First-principles data

crystal; space group; case; functional; remark; η_cell under lamp irradiation [%]; Voc under lamp light [V]; short-circuit responsivity under the lamp spectrum [mA/W]; PV cell fill factor in lamplight [%]
Ba3In2O6; I4/mmm; light: lamp, lifetime: 1, gap: G0W0, bands: semilocal; a photovoltaic cell's simulation (drift-diffusion, with G0W0's gap and AMSET on r²SCAN's bands); -; 0.047; 1.22; 0; 79
K2SiAs2; Ibam; light: lamp, lifetime: 1, gap: HSE06, bands: semilocal, electron mobility: 500, hole mobility: 500; a photovoltaic cell's simulation (drift-diffusion from r²SCAN and HSE06, with an input set by hand); with an input set by hand; 7.57; 0.61; 171; 73